Crystal & Symmetry & Theory & Result \\
\hline
Bi1 Pt5 Y1 & R-3m & DFT (r2SCAN) & theoretical density 16.08 g/cc; ΔE vs. competing phases 103 meV per atom; cohesive energy of the solid 5.57 eV/atom; density of states at the Fermi level 0.57 per eV per atom \\
Fe1 I1 O6 Rb2 & Fm-3m & r2SCAN+rVV10 & maximum local magnetic moment 3.86 μ_B; μ_0M_s 0.00 T; energy advantage of parallel spin alignment over the best alternative arrangement -86 meV per magnetic atom \\
As1 La3 Sb3 Sr2 & P63/mcm & DFT (r2SCAN) & theoretical density 5.83 g/cc; cohesive energy of the solid 4.28 eV/atom; density of states at the Fermi level 0.686 per eV per atom \\
Li2 Mn3 O8 Sb1 & C2/m & r2SCAN+U & maximum local magnetic moment 3.38 μ_B; μ_0M_s 0.30 T; energy advantage of parallel spin alignment over the best alternative arrangement -31 meV per magnetic atom \\